Calculated properties

Calculations on ordered Mg$_{0.5}$Zn$_{0.5}$P$_{2}$ [P4$_{1}$] with LAK yield a crystallographic density D$_{x}$ of 2.72 g/cm³ and an energy above the lowest-energy combination of other phases of 20 meV per atom.